Calculated properties

hexagonal La2O3 [P-3m1], C on La's site, charge +3, spin 1, about C1 symmetry, nucleus: La with 7 O at 2.32 to 2.70 Å, 2.7 Å from the atom with the most spin
functional: PBEsol on HSE06 geometries
remark: a lower, rearranged state exists; not fully relaxed; the isotropic part lacks core polarization
¹³⁹La Fermi contact hyperfine coupling: -13.4 MHz
anisotropic HF constant b of ¹³⁹La (defined by A∥ = a + 2b): 12.7 MHz